Simulation summary

compound  space group  case  theory  remark  result  observed
CaMg5Al2 intermetallic  C2/m  -  GGA-PBEsol  -  mean atomic volume 22.8 Å³/atom  -
AgCuAl6 intermetallic  Fm-3m  neutral Cu antisite on the Al site (Cu_Al), 32-atom supercell, elemental reference states  HSE  doubtful: it includes the strain energy of another functional's geometry  E_f -0.43 eV  -
CaCuBi intermetallic  P63mc  Sb substituting for Bi (Sb_Bi), site fraction 1/8  MACE-MPA-0 (machine-learned potential)  -  substitution energy -0.57 eV  -
Pb4GeTe5(100) slab  I4  15.0 Å thin film  HSE  -  ionization potential (IP) 4.97 eV  -
SnS2  Fd-3m  -  LDA  -  compression modulus 44 GPa  SnS2 (P-3m1): bulk modulus = 27.9 GPa
PdAl2  Fm-3m  Pb substituting for Pd, 1 in 16  OFR2  doubtful  density of states N(E) averaged over approximately EF ± 0.4 eV 0.344 states/eV per atom  -
magnesium cadmium zinc sulfide (MgCdZnS3)  Cm  -  LDA  doubtful: it includes the strain energy of another functional's geometry  formation energy -1.03 eV per atom  -
CaPtGa2 intermetallic  Cmcm  (001) slab, 6.9 Å thin film  HSE  -  WF 3.86 eV  -
Pt3O4  Pm-3n  (111) surface, 4.8 Å film  LDA  -  density of states N(E) averaged over approximately EF ± 0.2 eV 1.298 states/eV per atom  -
yttrium cobalt nickel oxide (Y2CoNiO6)  R-3  Mg substituting for Ni (Mg_Ni), site fraction 1/4  HSE  -  theoretical widest DOS gap near the Fermi level EF 2.153 eV; theoretical energy of the lowest unoccupied state relative to the highest occupied state 2.153 eV; M_tot per cell 10 μ_B; maximum local spin moment 1.664 μ_B  -
NaBeP  P-6m2  (11-20) surface, 14.6 Å film  HSE12s  -  ionization potential (IP) 4.28 eV  -
alpha-cristobalite BeF2  P41212  (001) surface, 8.3 Å film  HSE  -  average distance from each atom to its closest neighbor 1.497 angstrom; slab thickness between the outermost nuclei 7.321 angstrom; minimum atomic pair distance r_min 1.400 angstrom  -